Relaxed structures from a DFT study of interstitial Au at the Frank partial of interstitial type in Si (Fd-3m)

They can include metastable forms and reference structures, such as a clean host or a free molecule. Learned potentials proposed many of the starting structures, and made any amorphous part.

The defect in the dipole's cell (AuSi624, net moment 1 μB), relaxed in r2SCAN:
625
Lattice="20.0514 -20.3168 -0.0005 20.2121 20.3168 -0.0013 0 0 15.3992" pbc="T T T"
Si 25.354 -12.4 0.019
Si 18.648 -9.757 0.014
Si 20.896 -9.009 0.036
Si 14.134 -6.766 0.035
Si 27.809 2.985 0.001
Si 23.319 5.937 0.04
Si 18.8 9.022 0.032
Si 21.045 9.78 0.005
Si 14.342 12.388 0.025
Si 25.369 -10.06 0.056
Si 27.654 -9.537 0.102
Si 27.652 -7.159 0.117
Si 20.923 -6.658 0.076
Si 29.927 -6.62 0.122
Si 23.203 -5.969 0.098
Si 16.369 -5.896 0.062
Si 29.96 -4.244 0.138
Si 23.249 -3.589 0.137
Si 16.384 -3.517 0.113
Si 11.801 -2.805 0.114
Si 18.662 -2.737 0.124
Si 21.036 2.757 0.111
Si 23.31 3.55 0.092
Si 16.454 3.602 0.132
Si 16.498 5.977 0.094
Si 9.778 6.556 0.131
Si 18.775 6.671 0.068
Si 12.045 7.131 0.117
Si 12.043 9.51 0.103
Si 14.326 10.046 0.058
Si 25.535 -2.869 0.162
Si 18.715 -0.364 0.188
Si 25.464 -0.43 0.229
Si 20.991 0.382 0.187
Si 14.168 2.891 0.163
Si 9.758 4.161 0.174
Si 14.177 0.471 0.275
Si 27.621 0.535 0.291
Si 11.916 -0.292 0.421
Si 8.299 -1.33 1.469
Si 6.012 -1.129 1.594
Si 33.606 1.141 1.647
Si 31.287 1.314 1.581
Si 35.856 -1.946 1.748
Si 33.746 -1.122 1.674
Si 5.95 1.132 1.652
Si 3.84 1.96 1.74
Si 37.798 1.979 1.748
Si 22.087 18.358 1.733
Si 19.736 -19.143 1.758
Si 17.553 -15.996 1.838
Si 6.384 -4.753 1.834
Si 8.504 -3.625 1.833
Si 31.178 3.656 1.821
Si 33.3 4.786 1.825
Si 22.127 16.018 1.831
Si 19.941 19.164 1.756
Si 24.115 -16.059 1.869
Si 19.748 -15.205 1.856
Si 26.44 -13.254 1.944
Si 13.08 -13.199 1.854
Si 19.747 -12.875 1.896
Si 15.263 -12.227 1.88
Si 21.982 -12.151 1.918
Si 15.272 -9.869 1.917
Si 10.81 -9.548 1.877
Si 17.5 -9.016 1.941
Si 10.855 -7.175 1.876
Si 33.337 -4.752 1.911
Si 35.626 -4.247 1.877
Si 26.659 3.835 1.911
Si 6.36 4.739 1.897
Si 26.665 6.21 1.886
Si 28.836 7.272 1.857
Si 22.193 9.045 1.933
Si 28.882 9.638 1.865
Si 24.416 9.916 1.905
Si 17.707 12.154 1.92
Si 24.426 12.269 1.876
Si 19.939 12.89 1.892
Si 26.612 13.24 1.854
Si 19.935 15.221 1.854
Si 28.741 -10.451 2.032
Si 22.003 -9.817 1.959
Si 24.279 -9.199 1.983
Si 31.01 -7.522 2.048
Si 24.298 -6.84 2.019
Si 17.519 -6.654 1.983
Si 26.579 -6.232 2.045
Si 12.979 -6.021 1.963
Si 19.782 -5.882 2.004
Si 12.969 -3.587 2.029
Si 19.816 -3.515 2.044
Si 15.23 -2.733 2.045
Si 24.476 2.79 2.026
Si 19.886 3.533 2.035
Si 19.917 5.898 1.995
Si 13.111 6.2 2.045
Si 22.176 6.683 1.969
Si 15.391 6.822 2.016
Si 8.694 7.489 2.041
Si 15.413 9.185 1.985
Si 17.686 9.819 1.956
Si 10.96 10.422 2.034
Si 13.259 13.241 1.951
Si 26.607 -3.829 2.076
Si 28.936 -3.389 2.121
Si 22.105 -2.787 2.065
Si 22.144 -0.402 2.123
Si 17.574 0.423 2.119
Si 17.599 2.799 2.059
Si 10.793 3.155 2.133
Si 13.073 3.795 2.079
Si 15.307 -0.339 2.172
Si 24.418 0.369 2.175
Si 10.878 0.72 2.422
Au 28.25 1.163 2.576
Si 29.028 -1.162 2.819
Si 8.825 -0.062 3.332
Si 5.034 -1.916 3.541
Si 30.95 -0.018 3.485
Si 32.642 -1.637 3.634
Si 2.88 -1.15 3.647
Si 7.15 1.6 3.571
Si 34.625 1.931 3.575
Si 20.751 -18.34 3.685
Si 5.179 -4.204 3.75
Si 36.843 -1.143 3.678
Si 2.839 1.161 3.664
Si 36.787 1.17 3.661
Si 34.496 4.227 3.747
Si 30.024 4.34 3.746
Si 18.93 18.359 3.685
Si 20.826 -15.999 3.776
Si 23.043 -15.263 3.797
Si 16.454 -15.232 3.766
Si 23.074 -12.951 3.84
Si 16.421 -12.91 3.804
Si 18.633 -12.107 3.824
Si 11.968 -10.188 3.805
Si 14.127 -9.143 3.846
Si 9.707 -6.527 3.794
Si 9.727 -4.139 3.781
Si 32.262 -3.909 3.843
Si 27.93 3.23 3.789
Si 7.444 3.883 3.818
Si 30.025 6.682 3.778
Si 32.154 7.781 3.781
Si 25.572 9.216 3.838
Si 27.738 10.272 3.801
Si 21.05 12.12 3.82
Si 27.782 12.633 3.784
Si 23.259 12.938 3.798
Si 16.617 12.957 3.843
Si 16.645 15.271 3.804
Si 23.222 15.257 3.761
Si 18.858 16.016 3.776
Si 25.354 -12.399 3.87
Si 25.37 -10.058 3.908
Si 18.638 -9.768 3.865
Si 20.884 -9.028 3.887
Si 14.139 -6.756 3.885
Si 20.904 -6.683 3.927
Si 23.179 -6.016 3.95
Si 16.373 -5.892 3.912
Si 23.314 3.546 3.944
Si 23.328 5.929 3.897
Si 16.498 5.978 3.944
Si 18.776 6.671 3.918
Si 25.551 6.83 3.867
Si 18.8 9.023 3.883
Si 21.045 9.78 3.856
Si 14.325 10.047 3.909
Si 14.341 12.389 3.878
Si 27.656 -9.535 3.954
Si 27.658 -7.155 3.973
Si 29.938 -6.625 4.011
Si 23.208 -3.654 3.985
Si 16.387 -3.514 3.963
Si 25.487 -2.987 4.023
Si 11.8 -2.807 3.964
Si 18.665 -2.736 3.974
Si 18.717 -0.364 4.035
Si 20.992 0.381 4.034
Si 21.04 2.754 3.963
Si 14.168 2.892 4.012
Si 16.454 3.603 3.982
Si 9.757 4.161 4.024
Si 9.778 6.556 3.981
Si 12.044 7.131 3.968
Si 12.043 9.508 3.956
Si 29.96 -4.249 4.077
Si 25.441 -0.604 4.139
Si 14.177 0.472 4.124
Si 11.915 -0.293 4.271
Si 27.738 -0.304 4.497
Si 8.298 -1.33 5.319
Si 6.011 -1.128 5.444
Si 31.393 1.342 5.395
Si 5.949 1.133 5.501
Si 33.68 1.143 5.501
Si 19.736 -19.142 5.606
Si 35.885 -1.955 5.622
Si 33.786 -1.12 5.57
Si 3.838 1.96 5.589
Si 37.799 1.98 5.593
Si 22.086 18.361 5.582
Si 19.938 19.165 5.607
Si 24.114 -16.058 5.719
Si 17.552 -15.995 5.687
Si 19.748 -15.204 5.705
Si 13.077 -13.202 5.709
Si 19.747 -12.874 5.746
Si 15.261 -12.229 5.734
Si 10.809 -9.558 5.732
Si 10.855 -7.182 5.73
Si 6.384 -4.753 5.684
Si 35.63 -4.252 5.731
Si 8.503 -3.624 5.683
Si 31.171 3.663 5.657
Si 6.359 4.739 5.747
Si 33.297 4.784 5.681
Si 28.841 7.24 5.721
Si 28.883 9.615 5.729
Si 24.425 12.269 5.727
Si 19.937 12.891 5.741
Si 26.611 13.24 5.705
Si 19.934 15.222 5.704
Si 22.126 16.022 5.68
Si 26.44 -13.255 5.794
Si 21.983 -12.15 5.769
Si 15.27 -9.871 5.77
Si 22.004 -9.817 5.81
Si 24.281 -9.197 5.837
Si 17.498 -9.019 5.794
Si 17.516 -6.657 5.835
Si 12.979 -6.024 5.814
Si 33.339 -4.754 5.77
Si 26.753 3.612 5.818
Si 19.918 5.896 5.845
Si 26.723 6.061 5.783
Si 22.178 6.679 5.82
Si 22.193 9.042 5.783
Si 15.412 9.185 5.835
Si 17.685 9.819 5.805
Si 24.415 9.916 5.759
Si 17.706 12.155 5.769
Si 13.261 13.238 5.81
Si 28.742 -10.451 5.883
Si 31.016 -7.538 5.919
Si 24.302 -6.838 5.874
Si 26.587 -6.232 5.906
Si 19.778 -5.887 5.855
Si 26.617 -3.832 5.949
Si 12.968 -3.589 5.879
Si 19.812 -3.522 5.896
Si 22.1 -2.799 5.914
Si 15.23 -2.735 5.894
Si 24.49 2.741 5.853
Si 17.599 2.798 5.909
Si 19.886 3.532 5.884
Si 13.072 3.795 5.928
Si 13.111 6.2 5.896
Si 15.39 6.822 5.866
Si 8.693 7.488 5.891
Si 10.963 10.411 5.893
Si 22.126 -0.417 5.967
Si 15.307 -0.341 6.021
Si 24.394 0.338 6.024
Si 17.574 0.422 5.966
Si 10.792 3.155 5.982
Si 28.913 -3.254 6.053
Si 10.876 0.72 6.271
Si 28.862 -0.866 6.492
Si 8.823 -0.061 7.181
Si 30.893 0.067 7.259
Si 5.032 -1.915 7.391
Si 7.148 1.601 7.421
Si 34.657 1.942 7.435
Si 20.749 -18.339 7.536
Si 32.558 -1.604 7.469
Si 2.878 -1.148 7.497
Si 36.863 -1.141 7.544
Si 2.837 1.163 7.514
Si 36.81 1.172 7.518
Si 18.945 18.358 7.545
Si 20.825 -15.998 7.626
Si 23.043 -15.263 7.647
Si 16.46 -15.225 7.617
Si 9.706 -6.528 7.644
Si 5.179 -4.203 7.599
Si 9.726 -4.139 7.631
Si 29.968 4.171 7.618
Si 34.503 4.236 7.601
Si 29.987 6.566 7.634
Si 32.121 7.727 7.636
Si 27.782 12.633 7.634
Si 23.255 12.943 7.644
Si 23.221 15.261 7.609
Si 18.86 16.016 7.627
Si 23.074 -12.951 7.691
Si 16.428 -12.903 7.656
Si 25.355 -12.399 7.721
Si 18.641 -12.098 7.675
Si 11.954 -10.225 7.657
Si 18.647 -9.758 7.715
Si 14.114 -9.161 7.697
Si 20.896 -9.012 7.738
Si 14.133 -6.769 7.736
Si 32.251 -3.892 7.689
Si 7.444 3.884 7.668
Si 23.335 5.915 7.739
Si 25.565 6.806 7.704
Si 18.798 9.023 7.731
Si 25.577 9.2 7.679
Si 21.043 9.78 7.703
Si 27.736 10.271 7.652
Si 21.048 12.121 7.668
Si 14.343 12.387 7.733
Si 16.618 12.955 7.695
Si 16.647 15.268 7.658
Si 25.371 -10.058 7.76
Si 27.657 -9.537 7.807
Si 27.658 -7.159 7.829
Si 20.921 -6.662 7.777
Si 23.201 -5.978 7.8
Si 16.367 -5.898 7.763
Si 23.243 -3.601 7.839
Si 16.382 -3.519 7.813
Si 11.8 -2.807 7.814
Si 18.66 -2.74 7.824
Si 21.047 2.75 7.806
Si 27.906 2.819 7.772
Si 23.332 3.528 7.78
Si 16.451 3.602 7.829
Si 16.497 5.977 7.792
Si 9.778 6.555 7.831
Si 18.773 6.672 7.765
Si 12.044 7.128 7.821
Si 12.044 9.504 7.813
Si 14.326 10.045 7.762
Si 29.932 -6.612 7.862
Si 29.95 -4.231 7.931
Si 25.531 -2.898 7.874
Si 18.711 -0.367 7.884
Si 20.987 0.376 7.882
Si 14.166 2.89 7.861
Si 9.757 4.161 7.874
Si 25.524 -0.473 7.984
Si 14.174 0.471 7.972
Si 11.913 -0.294 8.12
Si 27.781 0.295 8.207
Si 8.299 -1.329 9.167
Si 31.39 1.346 9.235
Si 6.012 -1.127 9.292
Si 33.678 1.144 9.336
Si 33.747 -1.119 9.396
Si 5.947 1.133 9.352
Si 3.835 1.96 9.441
Si 22.091 18.363 9.435
Si 19.743 -19.141 9.462
Si 17.555 -15.991 9.538
Si 6.383 -4.751 9.532
Si 8.503 -3.623 9.532
Si 35.855 -1.95 9.462
Si 37.809 1.984 9.452
Si 31.185 3.654 9.527
Si 33.303 4.785 9.536
Si 22.125 16.025 9.528
Si 19.945 19.167 9.465
Si 24.115 -16.059 9.569
Si 19.751 -15.201 9.555
Si 26.441 -13.254 9.645
Si 13.077 -13.204 9.56
Si 19.751 -12.87 9.596
Si 15.261 -12.229 9.583
Si 21.986 -12.144 9.619
Si 15.271 -9.871 9.619
Si 10.807 -9.566 9.58
Si 17.499 -9.017 9.643
Si 10.854 -7.187 9.578
Si 33.334 -4.742 9.616
Si 35.628 -4.251 9.58
Si 6.36 4.739 9.597
Si 26.715 6.062 9.633
Si 28.837 7.223 9.567
Si 22.192 9.041 9.626
Si 28.884 9.604 9.572
Si 24.413 9.918 9.592
Si 17.708 12.153 9.62
Si 24.424 12.272 9.567
Si 19.938 12.89 9.591
Si 26.609 13.242 9.552
Si 19.936 15.221 9.554
Si 28.742 -10.451 9.735
Si 22.009 -9.81 9.66
Si 24.285 -9.186 9.685
Si 24.309 -6.823 9.722
Si 17.518 -6.656 9.684
Si 12.976 -6.028 9.664
Si 19.781 -5.883 9.704
Si 12.967 -3.592 9.729
Si 19.813 -3.519 9.745
Si 15.227 -2.737 9.744
Si 24.47 2.752 9.723
Si 19.884 3.532 9.725
Si 26.729 3.615 9.682
Si 19.916 5.896 9.689
Si 13.112 6.194 9.745
Si 22.176 6.677 9.658
Si 15.39 6.82 9.716
Si 8.694 7.488 9.742
Si 15.414 9.182 9.686
Si 17.686 9.818 9.655
Si 10.961 10.42 9.744
Si 13.256 13.248 9.657
Si 31.01 -7.523 9.768
Si 26.591 -6.209 9.751
Si 26.627 -3.799 9.791
Si 22.101 -2.789 9.765
Si 22.124 -0.411 9.817
Si 17.565 0.421 9.812
Si 17.597 2.797 9.754
Si 10.792 3.154 9.832
Si 13.073 3.791 9.778
Si 28.905 -3.161 9.863
Si 15.302 -0.342 9.869
Si 24.39 0.354 9.869
Si 10.878 0.719 10.121
Si 28.815 -0.716 10.193
Si 8.825 -0.061 11.031
Si 30.863 0.076 11.098
Si 5.037 -1.913 11.241
Si 32.54 -1.591 11.311
Si 2.884 -1.149 11.35
Si 7.149 1.6 11.271
Si 34.644 1.937 11.284
Si 20.749 -18.338 11.393
Si 5.178 -4.201 11.447
Si 36.843 -1.142 11.385
Si 2.837 1.162 11.369
Si 36.8 1.172 11.366
Si 18.93 18.358 11.391
Si 20.828 -15.996 11.476
Si 23.045 -15.261 11.497
Si 16.461 -15.226 11.468
Si 16.427 -12.904 11.505
Si 23.077 -12.948 11.54
Si 18.64 -12.098 11.524
Si 11.953 -10.224 11.506
Si 14.114 -9.161 11.546
Si 9.706 -6.529 11.491
Si 9.726 -4.14 11.479
Si 32.248 -3.878 11.537
Si 7.444 3.882 11.518
Si 29.961 4.179 11.471
Si 34.505 4.231 11.454
Si 29.985 6.571 11.486
Si 25.542 6.837 11.533
Si 32.12 7.728 11.486
Si 25.566 9.221 11.515
Si 21.043 9.778 11.55
Si 27.736 10.269 11.494
Si 21.049 12.119 11.516
Si 27.781 12.631 11.479
Si 23.254 12.946 11.486
Si 16.619 12.955 11.544
Si 16.649 15.269 11.504
Si 23.22 15.263 11.455
Si 18.861 16.015 11.476
Si 25.357 -12.394 11.57
Si 25.373 -10.051 11.608
Si 18.647 -9.757 11.564
Si 20.896 -9.01 11.587
Si 14.133 -6.769 11.585
Si 20.922 -6.659 11.626
Si 23.202 -5.972 11.649
Si 16.368 -5.898 11.612
Si 27.886 2.852 11.63
Si 23.3 3.547 11.631
Si 23.32 5.929 11.587
Si 16.497 5.975 11.642
Si 18.774 6.67 11.613
Si 18.798 9.021 11.58
Si 14.326 10.047 11.609
Si 14.343 12.39 11.578
Si 27.659 -9.526 11.654
Si 27.657 -7.144 11.673
Si 29.921 -6.564 11.697
Si 23.244 -3.595 11.688
Si 16.382 -3.519 11.662
Si 25.53 -2.883 11.72
Si 11.8 -2.808 11.663
Si 18.66 -2.738 11.673
Si 18.7 -0.366 11.729
Si 20.968 0.382 11.722
Si 21.028 2.755 11.655
Si 14.168 2.889 11.711
Si 16.454 3.6 11.679
Si 9.757 4.159 11.724
Si 9.778 6.553 11.681
Si 12.046 7.124 11.668
Si 12.046 9.5 11.655
Si 29.935 -4.159 11.756
Si 25.515 -0.457 11.828
Si 14.177 0.47 11.824
Si 11.915 -0.294 11.971
Si 27.772 0.32 12.023
Si 8.301 -1.328 13.017
Si 6.014 -1.128 13.145
Si 31.372 1.345 13.089
Si 33.729 -1.118 13.245
Si 5.95 1.132 13.203
Si 33.661 1.145 13.187
Si 19.731 -19.142 13.313
Si 35.841 -1.947 13.308
Si 3.84 1.96 13.291
Si 37.792 1.981 13.306
Si 22.09 18.359 13.282
Si 19.943 19.165 13.306
Si 24.115 -16.059 13.419
Si 17.557 -15.993 13.387
Si 19.752 -15.202 13.405
Si 13.077 -13.204 13.408
Si 19.751 -12.871 13.445
Si 15.26 -12.229 13.433
Si 10.808 -9.559 13.428
Si 10.855 -7.182 13.426
Si 6.383 -4.749 13.379
Si 35.63 -4.249 13.425
Si 8.503 -3.623 13.381
Si 31.181 3.656 13.376
Si 6.36 4.739 13.446
Si 33.302 4.785 13.385
Si 28.836 7.241 13.413
Si 28.884 9.617 13.42
Si 24.403 9.937 13.432
Si 24.42 12.285 13.411
Si 19.94 12.889 13.44
Si 26.609 13.245 13.397
Si 19.936 15.22 13.403
Si 22.128 16.019 13.38
Si 26.441 -13.255 13.493
Si 21.986 -12.144 13.468
Si 15.271 -9.871 13.468
Si 22.009 -9.809 13.508
Si 24.285 -9.185 13.534
Si 17.499 -9.017 13.492
Si 17.518 -6.655 13.533
Si 12.978 -6.025 13.512
Si 33.338 -4.742 13.457
Si 26.676 3.719 13.473
Si 19.913 5.898 13.541
Si 26.69 6.132 13.456
Si 22.17 6.683 13.511
Si 22.189 9.046 13.477
Si 15.415 9.183 13.534
Si 17.687 9.817 13.505
Si 17.709 12.153 13.469
Si 13.257 13.248 13.502
Si 28.741 -10.451 13.58
Si 31.01 -7.528 13.586
Si 24.308 -6.821 13.571
Si 26.588 -6.206 13.599
Si 19.781 -5.881 13.553
Si 26.621 -3.797 13.636
Si 12.968 -3.59 13.578
Si 19.813 -3.518 13.595
Si 22.1 -2.784 13.613
Si 15.229 -2.735 13.594
Si 17.597 2.798 13.608
Si 24.449 2.777 13.56
Si 19.882 3.533 13.582
Si 13.074 3.793 13.628
Si 13.113 6.197 13.596
Si 15.392 6.82 13.565
Si 8.694 7.488 13.59
Si 10.961 10.417 13.577
Si 28.891 -3.14 13.717
Si 22.098 -0.405 13.651
Si 15.307 -0.341 13.722
Si 17.573 0.422 13.668
Si 24.344 0.374 13.688
Si 10.793 3.155 13.682
Si 28.798 -0.671 14.048
Si 10.879 0.72 13.971
Si 8.826 -0.062 14.882
Si 30.845 0.075 14.964
Si 5.035 -1.917 15.091
Si 7.152 1.6 15.121
Si 34.612 1.935 15.146
Si 20.751 -18.34 15.237
Si 32.521 -1.596 15.16
Si 2.881 -1.151 15.198
Si 36.85 -1.142 15.224
Si 2.838 1.16 15.215
Si 36.777 1.17 15.222
Si 18.935 18.358 15.234
Si 20.826 -15.999 15.326
Si 23.043 -15.263 15.347
Si 16.464 -15.227 15.315
Si 7.569 -7.673 15.328
Si 9.707 -6.522 15.339
Si 5.18 -4.205 15.299
Si 9.727 -4.136 15.329
Si 29.954 4.193 15.311
Si 34.508 4.233 15.3
Si 29.984 6.583 15.333
Si 32.121 7.734 15.332
Si 27.734 10.287 15.339
Si 23.259 12.936 15.345
Si 23.223 15.256 15.31
Si 18.859 16.015 15.325
Si 23.074 -12.952 15.389
Si 16.428 -12.905 15.353
Si 18.641 -12.098 15.373
Si 11.953 -10.219 15.355
Si 14.115 -9.158 15.395
Si 32.261 -3.89 15.382
Si 7.444 3.883 15.368
Si 25.521 6.89 15.363
Si 25.556 9.257 15.355
Si 21.05 12.12 15.368
Si 16.618 12.956 15.392
Si 16.646 15.271 15.354
